First-principles data

With HSE06 hybrid DFT, we obtain for B2O5Th (P2_1/c) a calculated energy gap of 6.68 eV.
Calculations on B3Ba3CaN6Na (R-3m) with HSE06 hybrid DFT yield a calculated minimum direct band gap of 3.80 eV, a calculated energy gap including spin-orbit interaction of 3.36 eV, a density ρ of 4.19 g/cc and an E_hull (compound itself excluded from the hull) of 27 meV/atom.
With r2SCAN meta-GGA, we obtain for the (101) O4RbRe surface (Pbcn) a surface formation energy of 0.16 J m⁻².
Calculations on As2GeSc4Te4 (P2/m) with r2SCAN+rVV10 yield a net magnetization of 0.00 Bohr magnetons per atom.
Calculations on CsGe4Ir4Y (P4/mmm) with r2SCAN+rVV10 yield a bulk modulus B0 of 73 GPa.
Calculations on the (10-10) Mo15S19 surface (P6_3/m) with RPBE yield a hydrogen adsorption energy calculated with the RPBE functional of 0.11 eV, a RPBE adsorption energy of OH of -0.18 eV and an E_ads(H) − E_ads(OH) (RPBE) of 0.29 eV.
With r2SCAN meta-GGA, we obtain for the (310) Ca3NTe surface (Pm-3m) a work function of 2.74 eV.
Calculations on 4H-CSi (P6_3mc) with r2SCAN meta-GGA yield an enthalpy of formation of -0.30 eV per atom. Measurements on CSi (P63mc) find a formation enthalpy of -66.6 kJ/mol (4H).